Computed values

Hg3GeO4 (P1) / DFT-LDA (remark: doubtful: it includes the strain energy of another functional's geometry) / heat of formation: -0.93 eV atom⁻¹